Calculations on the (100) surface of Ti3Sn2O10 (Cmm2) (ending in 5 O over Ti6Sn4O10, from the bulk band edges) with r2SCAN yield an ionization potential of 7.8 eV.
With HSE06, we obtain for the (001) surface of Cs2SrV4O12 (P4/mmm) (ending in half a plane of Cs2Sr over 4 O, from the bulk band edges) an ionization potential of 6.8 eV.
With HSE06, we obtain for the Ca6NbO8(111) surface (Fm-3m, #225) (terminated by half a plane of Ca over O, from the bulk band edges) an ionization potential of 3.6 eV.
With r2SCAN, we obtain for the ordered CdSiAs1.5P0.5(110) surface (C2, #5) (terminated by half a plane of As over Cd, from the bulk band edges) an ionization potential of 4.7 eV.
Calculations on the (100) surface of beta-SbO2 (C2/c) (ending in half a plane of Sb over O, from the bulk band edges) with HSE06 yield an ionization potential of 6.5 eV.
Calculations on the Ca2ScWO6(001) surface (P21/c, #14) (terminated by 2 O over ScW, from the bulk band edges) with r2SCAN+U yield an ionization potential of 3.9 eV.
Calculations on the (110) surface of HfZrO4 (Cmmm) (ending in O over Zr, from the bulk band edges) with r2SCAN yield an ionization potential of 7.8 eV.
Calculations on the (001) face of anapaite (Ca2Fe(PO4)2·4H2O) (terminated by O over OH, from the bulk band edges) with r2SCAN+U yield an ionization potential of 6.1 eV.
With HSE06, we obtain for the BaYAgSe3(001) surface (P21/m, #11) (terminated by Se over YSe, from the bulk band edges) an ionization potential of 5.5 eV.
Calculations on the Pb2Ti3O8(100) surface (C2/m, #12) (terminated by Pb over O, from the bulk band edges) with r2SCAN+rVV10 yield an ionization potential of 4.6 eV.
With HSE06, we obtain for the CsTmCdTe3(010) surface (Cmcm, #63) (terminated by half a plane of Cs over 2 Te, from the bulk band edges) (remark: 4f levels left out) an ionization potential of 3.0 eV.
Calculations on the BeSnSb2(101) surface (I-42d, #122) (terminated by Sb over Be, from the bulk band edges) with r2SCAN+rVV10 yield an ionization potential of 4.8 eV.